{"formula": "surface reaction SiH3CH3(ad) → SiH2CH3(ad) + H(ad) on the Si termination of C54-TiSi2(111) in the presence of 8.8 preadsorbed Br atoms per nm²", "case": "slab area 1.36 × 10⁻¹⁴ cm² per cell", "xc": "harmonic transition-state theory on r²SCAN+rVV10//rev-vdW-DF2", "remark": "the same calculation in rev-vdW-DF2 missed its lab check on clean surfaces' barriers; the surface itself rearranges; an adsorbed state may be short-lived; the layer has a lower arrangement that the search missed; the search may have missed a lower arrangement of the layer; may include a further rebuilding of the surface; the layer is metastable", "log10 of the forward rate constant in s⁻¹ (200 °C)": 0.0, "log10 of the forward rate constant in s⁻¹ (300 °C)": 1.9, "log10 of the forward rate constant in s⁻¹ (400 °C)": 3.2}
{"formula": "dissociation of one (CH3)3CN ligand from adsorbed Mo((CH3)3CN)2(N(CH3)2)2, giving Mo((CH3)3CN)(N(CH3)2)2* and (CH3)3CN*, on Mo(321) at a CH3 precoverage of 5.4 nm⁻²", "case": "slab area 1.67 × 10⁻¹⁴ cm² per cell", "xc": "harmonic transition-state theory on r²SCAN+rVV10//rev-vdW-DF2", "remark": "the same calculation in rev-vdW-DF2 missed its lab check on clean surfaces' barriers; the layer rearranges into a higher form than its reference, and a lower one may exist; an adsorbed state may be short-lived; the barrier may be far too high, as the path may not begin at the reactant's lowest pose; the search may have missed a lower arrangement of the layer; no saddle was found on the path; may be too fast, as any rise to the separated fragments isn't counted", "log10 of the forward rate constant in s⁻¹ (200 °C)": 5.7, "log10 of the forward rate constant in s⁻¹ (300 °C)": 6.8, "log10 of the forward rate constant in s⁻¹ (400 °C)": 7.6}
{"formula": "reaction AlH(Me-amd)* → Al(Me-amd)* + H* on Al-terminated NiAl(100)", "case": "Me-amd: N,N'-dimethylacetamidinate", "xc": "harmonic transition-state theory on RPBE//rev-vdW-DF2", "log10 of the forward rate constant in s⁻¹ (200 °C)": 4.1, "log10 of the forward rate constant in s⁻¹ (300 °C)": 5.7, "log10 of the forward rate constant in s⁻¹ (400 °C)": 6.8, "log10 of the backward rate constant in s⁻¹ (300 °C, per site at unit coverages)": 5.6}
{"formula": "Cl loss from adsorbed NiCl2 to give NiCl* and Cl* on the Ni/Si termination of NiSi(111) after preadsorption of 2.6 H atoms nm⁻²", "case": "slab area 1.16 × 10⁻¹⁴ cm² per cell", "xc": "harmonic transition-state theory on r²SCAN+rVV10//rev-vdW-DF2", "remark": "the same calculation in rev-vdW-DF2 missed its lab check on clean surfaces' barriers; the layer rearranges into a higher form than its reference, and a lower one may exist; it may split as it lands", "log10 of the forward rate constant in s⁻¹ (200 °C)": 5.9, "log10 of the forward rate constant in s⁻¹ (300 °C)": 7.1, "log10 of the forward rate constant in s⁻¹ (400 °C)": 7.9}
{"formula": "CH3CH2OH* → CH3CH2O* + H* on Ru(0001) precovered with 4.9 C2H5/nm²", "case": "slab area 1.02 × 10⁻¹⁴ cm² per cell", "xc": "harmonic transition-state theory on r²SCAN+rVV10//rev-vdW-DF2", "remark": "the same calculation in rev-vdW-DF2 missed its lab check on clean surfaces' barriers; the layer has a lower arrangement that the search missed; the layer rearranges into a lower form than its reference; the search may have missed a lower arrangement of the layer", "log10 of the forward rate constant in s⁻¹ (200 °C)": 9.5, "log10 of the forward rate constant in s⁻¹ (300 °C)": 10.0, "log10 of the forward rate constant in s⁻¹ (400 °C)": 10.5, "log10 of the backward rate constant in s⁻¹ (300 °C, per site at unit coverages)": 4.9}
{"formula": "reaction Ir(MeCp)(cod)* → Ir(cyclo[C(CH2)CHCHCHCH])(cod)* + H* on Ir(100)", "case": "cod: 1,5-cyclooctadiene", "xc": "harmonic transition-state theory on RPBE//rev-vdW-DF2", "log10 of the forward rate constant in s⁻¹ (200 °C)": 7.1, "log10 of the forward rate constant in s⁻¹ (300 °C)": 8.1, "log10 of the forward rate constant in s⁻¹ (400 °C)": 8.8, "log10 of the reaction probability per collision from the gas (300 °C)": -10.9}
{"formula": "surface reaction SiH2Cl2_ad → SiHCl2_ad + H_ad on Si-terminated Mo3Si(110) in the presence of 5.9 coadsorbed I per nm²", "case": "slab area 1.35 × 10⁻¹⁴ cm² per cell", "xc": "harmonic transition-state theory on r²SCAN+rVV10//rev-vdW-DF2", "remark": "the same calculation in rev-vdW-DF2 missed its lab check on clean surfaces' barriers; an adsorbed state may be short-lived", "log10 of the forward rate constant in s⁻¹ (200 °C)": -0.1, "log10 of the forward rate constant in s⁻¹ (300 °C)": 2.0, "log10 of the forward rate constant in s⁻¹ (400 °C)": 3.4, "log10 of the backward rate constant in s⁻¹ (300 °C, per site at unit coverages)": 12.7}
{"formula": "surface step AlH(CH3)2* + CuI* → AlH(CH3)2I* + Cu* on the Al/Cu-terminated (101) surface of θ-CuAl2", "xc": "harmonic transition-state theory on rev-vdW-DF2", "remark": "this method missed its lab check on barriers", "log10 of the forward rate constant in s⁻¹ (200 °C, per site at unit coverages)": 6.4, "log10 of the forward rate constant in s⁻¹ (300 °C, per site at unit coverages)": 7.5, "log10 of the forward rate constant in s⁻¹ (400 °C, per site at unit coverages)": 8.2}
{"formula": "elementary step CH3C(O)CC(CH3)O* → CH3CCC(CH3)O* + O* at the Co/Si-terminated (110) surface of CoSi2", "xc": "harmonic transition-state theory on optB88-vdW//rev-vdW-DF2", "remark": "the same calculation in rev-vdW-DF2 missed its lab check on barriers; the surface itself rearranges", "log10 of the forward rate constant in s⁻¹ (200 °C)": 6.2, "log10 of the forward rate constant in s⁻¹ (300 °C)": 7.5, "log10 of the forward rate constant in s⁻¹ (400 °C)": 8.4}
{"formula": "reaction Rh(acac)* + H* → Rh* + Hacac* on Rh(100)", "case": "Hacac: acetylacetone (enol), acac: acetylacetonate", "xc": "harmonic transition-state theory on optB88-vdW//rev-vdW-DF2", "remark": "the same calculation in rev-vdW-DF2 missed its lab check on barriers", "log10 of the forward rate constant in s⁻¹ (200 °C, per site at unit coverages)": 1.4, "log10 of the forward rate constant in s⁻¹ (300 °C, per site at unit coverages)": 3.5, "log10 of the forward rate constant in s⁻¹ (400 °C, per site at unit coverages)": 4.9, "log10 of the backward rate constant in s⁻¹ (300 °C, per site at unit coverages)": 5.7}
{"formula": "the reaction Al(dmap)(CH3)2* → Al(CH3)2* + dmap* on Al-terminated Ni2Al3(10-11)", "case": "dmap: 1-dimethylamino-2-propoxide", "xc": "harmonic transition-state theory on rev-vdW-DF2", "remark": "this method missed its lab check on barriers; the barrier may be too low, as DFT didn't follow the whole path; DFT didn't follow the whole path", "log10 of the forward rate constant in s⁻¹ (200 °C)": 7.7, "log10 of the forward rate constant in s⁻¹ (300 °C)": 8.6, "log10 of the forward rate constant in s⁻¹ (400 °C)": 9.2, "log10 of the backward rate constant in s⁻¹ (300 °C, per site at unit coverages)": 5.5, "log10 of the reaction probability per collision from the gas (300 °C)": 0.0}
{"formula": "the reaction Hf(MeCp)2(NH)* → Hf(MeCp)2N* + H* on Hf/N-terminated HfN(100)", "xc": "harmonic transition-state theory on r²SCAN+rVV10//rev-vdW-DF2", "remark": "the same calculation in rev-vdW-DF2 missed its lab check on barriers; an adsorbate's ring lies on the surface, and has nearly left its metal", "log10 of the forward rate constant in s⁻¹ (200 °C)": -4.7, "log10 of the forward rate constant in s⁻¹ (300 °C)": -1.6, "log10 of the forward rate constant in s⁻¹ (400 °C)": 0.6, "log10 of the backward rate constant in s⁻¹ (300 °C, per site at unit coverages)": -2.6}
{"formula": "the reaction Ni(EtCp)2* + O* → Ni(EtCp)* + cyclo[C(CH2CH3)(O)CHCHCHCH]* on Ni(111)", "xc": "harmonic transition-state theory on optB88-vdW//rev-vdW-DF2", "remark": "the same calculation in rev-vdW-DF2 missed its lab check on barriers; the path may rise further; only an estimate, as no saddle converged", "log10 of the forward rate constant in s⁻¹ (200 °C, per site at unit coverages)": 6.8, "log10 of the forward rate constant in s⁻¹ (300 °C, per site at unit coverages)": 7.7, "log10 of the forward rate constant in s⁻¹ (400 °C, per site at unit coverages)": 8.3, "log10 of the backward rate constant in s⁻¹ (300 °C, per site at unit coverages)": 2.3}
{"formula": "the reaction Mo((CH3)3CN)2(N(CH3)2)2* → Mo((CH3)3CN)(N(CH3)2)2* + (CH3)3CN* on Si-terminated tetragonal MoSi2(112) precovered with 19.4 Mo per nm²", "case": "1.65 nm² cell", "xc": "harmonic transition-state theory on rev-vdW-DF2", "remark": "this method missed its lab check on clean surfaces' barriers; an adsorbed state may be short-lived; only an estimate, as no saddle converged; may be too fast, as any rise to the separated fragments isn't counted", "log10 of the forward rate constant in s⁻¹ (200 °C)": 10.6, "log10 of the forward rate constant in s⁻¹ (300 °C)": 11.3, "log10 of the forward rate constant in s⁻¹ (400 °C)": 11.8}
{"formula": "the reaction WOCl4* → WCl4* + O* on Si-terminated tetragonal WSi2(112) precovered with 5.6 I per nm²", "case": "1.24 nm² cell", "xc": "harmonic transition-state theory on RPBE//rev-vdW-DF2", "remark": "the surface itself rearranges; the layer rearranges into a higher form than its reference, and a lower one may exist; the layer has a lower arrangement that the search missed; the barrier may be too high, as the path starts above the reactants' lowest state; may include a further rebuilding of the surface; may be too fast, as any rise to the separated fragments isn't counted; the reactant is unbound in this method, so this means little", "log10 of the forward rate constant in s⁻¹ (200 °C)": 2.4, "log10 of the forward rate constant in s⁻¹ (300 °C)": 4.2, "log10 of the forward rate constant in s⁻¹ (400 °C)": 5.4}
{"formula": "Br-transfer step from adsorbed SiBr(CH3)2 to the W(110) surface, SiBr(CH3)2* → Si(CH3)2* + Br*", "xc": "harmonic transition-state theory on RPBE//rev-vdW-DF2", "log10 of the forward rate constant in s⁻¹ (200 °C)": 11.0, "log10 of the forward rate constant in s⁻¹ (300 °C)": 11.2, "log10 of the forward rate constant in s⁻¹ (400 °C)": 11.3, "log10 of the backward rate constant in s⁻¹ (300 °C, per site at unit coverages)": -13.7}